DFT results

hexagonal LiSrPO4 (P63) by r2SCAN meta-GGA -> high-frequency dielectric constant 2.60
ordered Ba₀.₅Ca₀.₅TiO₃ (R3) by r2SCAN meta-GGA -> high-frequency dielectric constant 5.35, frequency of the softest optical mode at the Brillouin-zone center 107 cm⁻¹, highest Γ-point phonon frequency including LO–TO splitting 813 cm⁻¹, average frequency ω_avg of the polar lattice vibrations 169 cm⁻¹
GeSb2Se3S (R3m) by r2SCAN meta-GGA -> high-frequency dielectric constant 23.57
NaC₄N₃ (P6₃22) by r2SCAN meta-GGA -> high-frequency dielectric constant 2.52, frequency of the softest optical mode at the Brillouin-zone center 46 cm⁻¹, highest Γ-point phonon frequency including LO–TO splitting 2284 cm⁻¹
Cs2PbHgI6 (I4/m) by r2SCAN meta-GGA -> high-frequency dielectric constant 5.78
Li3NbO4 (Pmn21) by DFT (PBEsol) -> high-frequency dielectric constant 3.26, frequency of the softest optical mode at the Brillouin-zone center 112 cm⁻¹, highest Γ-point phonon frequency including LO–TO splitting 853 cm⁻¹
Re₃Li₂RbO₁₂ (R-3) by r2SCAN meta-GGA -> high-frequency dielectric constant 2.53, frequency of the softest optical mode at the Brillouin-zone center 10 cm⁻¹, highest Γ-point phonon frequency including LO–TO splitting 1021 cm⁻¹
Bi₂Ba₂O₂S₃ (C2/m) by r2SCAN meta-GGA -> high-frequency dielectric constant 6.81, frequency of the softest optical mode at the Brillouin-zone center 38 cm⁻¹, highest Γ-point phonon frequency including LO–TO splitting 590 cm⁻¹, average frequency ω_avg of the polar lattice vibrations 44 cm⁻¹
TaSmO₄ (C2/c) by r2SCAN meta-GGA -> high-frequency dielectric constant 4.30, frequency of the softest optical mode at the Brillouin-zone center 106 cm⁻¹, highest Γ-point phonon frequency including LO–TO splitting 832 cm⁻¹, average frequency ω_avg of the polar lattice vibrations 180 cm⁻¹
Cs₂Te₃ (Cmc2₁) by r2SCAN meta-GGA -> high-frequency dielectric constant 6.44, frequency of the softest optical mode at the Brillouin-zone center 29 cm⁻¹, highest Γ-point phonon frequency including LO–TO splitting 168 cm⁻¹, average frequency ω_avg of the polar lattice vibrations 56 cm⁻¹
AgSb2Se3Cl (C2/m) by r2SCAN meta-GGA -> high-frequency dielectric constant 13.03
P2O5 (Fdd2) by r2SCAN meta-GGA -> high-frequency dielectric constant 2.43, lowest optic-mode frequency ω_opt,min 85 cm⁻¹, highest Γ-point phonon frequency including LO–TO splitting 1410 cm⁻¹, Pekar factor 1/ε∞ − 1/ε_0 0.199
Li₄BH₁₀N₃ (I2₁3) by r2SCAN meta-GGA -> high-frequency dielectric constant 2.53, frequency of the softest optical mode at the Brillouin-zone center 100 cm⁻¹, highest Γ-point phonon frequency including LO–TO splitting 3497 cm⁻¹, average frequency ω_avg of the polar lattice vibrations 276 cm⁻¹
Be₂RbF₅ (C2) by r2SCAN meta-GGA -> high-frequency dielectric constant 1.84, frequency of the softest optical mode at the Brillouin-zone center 58 cm⁻¹, highest Γ-point phonon frequency including LO–TO splitting 1050 cm⁻¹, average frequency ω_avg of the polar lattice vibrations 110 cm⁻¹
NaBiS2 (C2/c) by r2SCAN meta-GGA -> high-frequency dielectric constant 9.34, frequency of the softest optical mode at the Brillouin-zone center 53 cm⁻¹, highest Γ-point phonon frequency including LO–TO splitting 289 cm⁻¹, average frequency ω_avg of the polar lattice vibrations 107 cm⁻¹
Re₇Sr₄O₂₈Cl (P1) by r2SCAN meta-GGA -> high-frequency dielectric constant 2.59, frequency of the softest optical mode at the Brillouin-zone center 20 cm⁻¹, highest Γ-point phonon frequency including LO–TO splitting 1033 cm⁻¹